Compound	Symmetry	Case	Functional	Remark	Result	experiment
monoclinic ordered Sn₁.₅Ge₁.₅N₄	Pm	+2.25% (001) biaxial strain	BLYP	-	mean electron mass 0.15 electron masses	-
cubic ordered Sn₀.₆₂₅Si₀.₃₇₅	P4̄3m	-	SCAN	doubtful: so small a gap may close between the k-points	calculated band gap 0.07 eV	-
rhombohedral ReSTe	R3m	-	PBE	-	density of states within about 0.2 eV of the Fermi level 0.748 states/eV per atom; mean Fermi velocity 3.212 10⁵ m/s	-
cubic YSn₃	Fm3̄m	under 1 GPa pressure	PET-OMat-S (machine-learned potential)	-	volume 27.5 Å³ per atom	-
rhombohedral Nb₅Mo₃	R32	-	PET-OMat-S (machine-learned potential)	-	bulk modulus 199 GPa	-
cubic Eu₂HgIn	Fm3̄m	-	r2SCAN	doubtful	density of states within about 0.2 eV of the Fermi level 1.453 states/eV per atom; spin polarisation near the Fermi level 56.89 %	-
orthorhombic IrNiGeSi	Pmc2₁	+2.4% strain applied along the [001] axis	LDA	doubtful	energy relative to the unstrained cell 4.676 meV/atom	-
SnSb₂Te₄	-	two-dimensional (2D) nanosheet, +1.2% equibiaxial in-plane strain	PBE	without LO-TO splitting	top optical phonon 158 cm⁻¹	-
trigonal BaAuInAs₂	P3m1	-3% strain applied along the [0001] axis	MACE-MPA-0 (machine-learned potential)	-	volume 28.0 Å³ per atom	-
Au3Pd5Sn8	Pm	-	PBEsol	-	density of states within about 0.4 eV of the Fermi level 0.386 states/eV per atom	-
2H-Si₀.₅Ge₀.₅	-	-	optB88-vdW	-	volume 22.1 Å³ per atom	-
rhombohedral V₂O₃	-	+3% strain applied along the [0001] axis	PBE	doubtful: the run may have ended in a false, metastable or unconverged electronic or spin state	density of states within about 0.2 eV of the Fermi level 0.652 states/eV per atom; spin polarisation near the Fermi level 36.21 %; largest spin moment on one atom 1.222 μB; energy relative to the unstrained cell 38.11 meV/atom; uniaxial stress, positive in tension 13.75 GPa	unstrained V2O3 (R-3c): ordered moment = 1.2 μB (for V)
tetragonal Sn₅MgO₆	P4mm	-	LDA	-	volume 16.7 Å³ per atom	-
Ca2Ti4V2O13	C2/m	-	PBE+U	-	energy of formation -3.24 eV per atom	-
cubic InFeO₃	Pm3̄m	with the lattice vectors of LaFeO₃	r2SCAN	-	calculated band gap 0.00 eV	-
hexagonal CrSb	P6₃/mmc	with the lattice vectors of TiSb	PBEsol	-	lowest optical phonon at the zone centre (negative if imaginary) 117.7 cm⁻¹	-
rhombohedral MgCdTi₂O₆	R3	+2.4% strain applied along the [11̄00] axis	PBE	-	lattice constant c 14.38 Å; density 4.776 g/cm³; mean distance to the nearest neighbour 1.941 Å; shortest distance from Cd to its first shell of neighbours 2.221 Å; longest distance from Cd to its first shell of neighbours 2.493 Å; mean transverse strain -0.750 %	-
monoclinic YScIn₂N₄	Cm	-	GLLB-SC	-	mean electron mass 0.19 electron masses	-
tetragonal Sr₂RuSnO₆	P4/mmm	-	SevenNet-l3i5 (machine-learned potential)	without LO-TO splitting	top optical phonon 722 cm⁻¹	-
Au2CuSn3	P63/mmc	-	r2SCAN	-	density of states within about 0.4 eV of the Fermi level 0.326 states/eV per atom	-
trigonal Co₃Cu₄Pt	P3m1	+0.8% (0001) biaxial strain	PBEsol	-	calculated band gap 0.00 eV	-
monoclinic NbW₃Se₆Te₂	Pm	+0.8% strain applied along the [010] axis	WC	doubtful	density of states within about 0.4 eV of the Fermi level 0.277 states/eV per atom	-
rhombohedral Mg₂SnSiO₆	R3	-	PBE+D3(BJ)	without LO-TO splitting	top optical phonon 693 cm⁻¹	-
rhombohedral PbGeSi₄N₈	R3m	-	GFN1-xTB (tight binding)	-	volume 10.0 Å³ per atom	-